First-principles data

Formula & Space group & Functional & Result \\
\hline
tetragonal Rh6ZrU & No. 123 & r²SCAN & ħω_p 4.61 eV; root mean square (RMS) electron velocity on the Fermi surface 4.45 ×10⁵ m/s; resistivity–mean free path product (ρλ) 10.7 ×10⁻¹⁶ Ω m²; lowest plasma frequency ω_p 4.36 eV; Drude plasma energy (maximum over directions) 4.73 eV; resistivity–mean free path product along the best axis 10.3 ×10⁻¹⁶ Ω m² \\
monoclinic Ce2SCl4 & No. 15 & r2SCAN+U & m* of holes at 2° from the normal to (001) 29 mₑ \\
rhombohedral Hf4ScN5 & No. 166 & HSE & calculated energy gap 0.00 eV \\
tetragonal Rh2NbHf3 & No. 123 & r²SCAN & EFG tensor eigenvalue V_zz for Nb 10.5 ×10²¹ V/m²; asymmetry parameter η of the Nb EFG tensor 0.00; magnitude of e²qQ/h at the Nb site 80.9 MHz; maximum niobium nuclear quadrupole resonance (NQR) frequency 13.5 MHz; EFG tensor eigenvalue V_zz for Rh -6.02 ×10²¹ V/m²; asymmetry parameter η of the Rh EFG tensor 0.00 \\
orthorhombic Am3UO7 & No. 63 & r2SCAN+U & 5f orbital population per Am atom (occupied states) 6.2; centroid of the occupied Am 5f PDOS (E_VBM = 0) -1.07 eV; 2p orbital population per O atom (occupied states) 4.7; centroid of the occupied O 2p PDOS (E_VBM = 0) -4.40 eV \\
monoclinic WSn3O6 & No. 15 & r2SCAN+rVV10 & mean Bader charge on tin atoms 1.43 e; mean Bader charge on tungsten atoms 3.07 e; mean Bader charge on oxygen atoms -1.23 e \\
orthorhombic AlCu2Ca6 & No. 71 & r²SCAN & mean Bader atomic volume of calcium 18.8 Å³; mean Bader atomic volume of copper 37.6 Å³; mean Bader atomic volume of aluminum 60.8 Å³ \\
Mg6Ga5Sn & Immm & r²SCAN & EFG tensor eigenvalue V_zz for Sn -7.32 ×10²¹ V/m²; asymmetry parameter η of the Sn EFG tensor 0.05 \\
rhombohedral Bi2Sr3Te2S4 & No. 166 & r2SCAN+rVV10 & density of states effective mass for electrons 0.33 mₑ; effective density of states in the conduction band at 300 K 4.8e+18 per cm³; CB1–CB2 separation 0.19 eV; hole mass 1.5 mₑ; effective hole mass for density of states calculations 1.2 mₑ; effective density of states at the valence band edge at 300 K 3.2e+19 per cm³ \\
trigonal Bi2CaBa3O9 & No. 164 & r²SCAN & nearest-neighbour bond length d(Bi–O) 2.04 Å; nearest-neighbour bond length d(Ca–O) 2.24 Å; nearest-neighbour bond length d(Ba–O) 2.99 Å \\
Ti2Co2CuAl5 & P4/mbm & r²SCAN & magnitude of e²qQ/h at the Co site 31.2 MHz; maximum cobalt nuclear quadrupole resonance (NQR) frequency 6.46 MHz; EFG tensor eigenvalue V_zz for Cu -0.52 ×10²¹ V/m²; asymmetry parameter η of the Cu EFG tensor 0.00; magnitude of e²qQ/h at the Cu site 2.75 MHz; maximum copper nuclear quadrupole resonance (NQR) frequency 1.37 MHz \\
monoclinic CrK2Sb2S6 & No. 12 & r2SCAN+rVV10 & volume per atom 24.9 Å³ per atom \\
tetragonal Pd2CeSi2 & No. 139 & r²SCAN & volume per atom 17.8 Å³ per atom \\
Tl2MnNpTe4 & P2/m & r2SCAN+rVV10 & ħω_p 0.58 eV; root mean square (RMS) electron velocity on the Fermi surface 1.73 ×10⁵ m/s; resistivity–mean free path product (ρλ) 293 ×10⁻¹⁶ Ω m²; lowest plasma frequency ω_p 0.50 eV; Drude plasma energy (maximum over directions) 0.64 eV; resistivity–mean free path product along the best axis 251 ×10⁻¹⁶ Ω m² \\
HfTi2Au6 & C2/m & r²SCAN & nearest-neighbour Au–Au distance 2.82 Å; nearest-neighbour bond length d(Hf–Au) 2.83 Å; nearest-neighbour bond length d(Ti–Au) 2.84 Å \\
trigonal AlSiAsSe & No. 156 & r2SCAN+rVV10 & hydrostatic pressure coefficient of the energy gap -320 meV/GPa; calculated derivative of the band gap with respect to ln V 7.82 eV; calculated direct-gap volume deformation potential a_V 2.84 eV; bulk modulus of elasticity 24.5 GPa \\